Crystal & Symmetry & Case & Theory & Result \\
\hline
MnNiAl & P6$_3$/mmc, hexagonal & under uniaxial strain of -1% in the [1$\bar{1}$00] direction & PET-OMat-S (machine-learned potential) & strain-induced change in total energy 0.835 meV/atom; uniaxial stress (+ tensile, − compressive) -2.164 GPa \\
ordered In$_{0.25}$Ga$_{0.75}$As & Amm2, orthorhombic & +4.5% equibiaxial strain in (001) & GFN1-xTB (tight binding) & strain-induced change in total energy 20.69 meV/atom; mean in-plane normal stress in the tension-positive convention 2.870 GPa \\
Sr$_2$ZrSnO$_6$ & I4/m, tetragonal & +2% equibiaxial strain in (110) & GGA-PBE & strain-induced change in total energy 10.25 meV/atom; mean in-plane normal stress in the tension-positive convention 5.598 GPa \\
TaNb2VO10 & Pm & -1.5% uniaxial strain along [100] & PBE+D3(BJ) & strain-induced change in total energy 1.505 meV/atom; uniaxial stress (+ tensile, − compressive) -2.544 GPa \\